Computed values

We ran r2SCAN meta-GGA on pyrite-type PtP2 (space group Pa-3) and found that its conduction-band Fröhlich electron–phonon coupling constant is 0.077, its polaron binding energy for electrons is 3.1 meV, its electron polaron mass is 0.27 m₀, its Fröhlich α (holes) is 0.073, its polaronic binding energy of a hole is 2.9 meV and its polaronic hole mass is 0.23 m₀.

We ran r²SCAN+rVV10 and r²SCAN on chalcopyrite GaAgSe2 (space group No. 122) and found that its conduction-band Fröhlich electron–phonon coupling constant is 0.250, its polaron binding energy for electrons is 6.4 meV, its electron polaron mass is 0.10 m₀, its Fröhlich α (holes) is 0.514, its polaronic binding energy of a hole is 13 meV and its ⟨ħω_LO⟩ is 25 meV.